Simulation summary

- YScNi2Al4 in No. 38: r2SCAN ρλ product along the least favorable axis 29.5 ×10⁻¹⁶ Ω m²
- Sc4Ni3Pt in No. 166: r2SCAN ρλ product along the least favorable axis 8.74 ×10⁻¹⁶ Ω m²